## CdMn$_3$Ti$_2$O$_8$ in P222$_1$
r2SCAN+U results
energy gain ΔE of the spin-spiral (SS) state vs. the lowest collinear state: 0.0 meV per magnetic atom
portion of the energy cost of twisting the magnetic order offset by frustrated couplings: 15 %
angle away from parallel or antiparallel alignment for the spiral's nearest rotating spins: 0.00 deg
twist rate of the spin spiral: 0 ° per nm

## FeRhO$_3$ in P6$_3$/mmc
r2SCAN+U results
energy gain ΔE of the spin-spiral (SS) state vs. the lowest collinear state: 16.8 meV per magnetic atom
twist rate of the spin spiral: 747 ° per nm
spin-spiral period length 2π/q: 5 Å
angle away from parallel or antiparallel alignment for the spiral's nearest rotating spins: 60 deg

## CdFe$_4$V$_2$O$_{12}$ in P6$_3$/mmc
r2SCAN+U results
energy gain ΔE of the spin-spiral (SS) state vs. the lowest collinear state: 14.9 meV per magnetic atom
twist rate of the spin spiral: 366 ° per nm
spin-spiral period length 2π/q: 10 Å
angle away from parallel or antiparallel alignment for the spiral's nearest rotating spins: 61 deg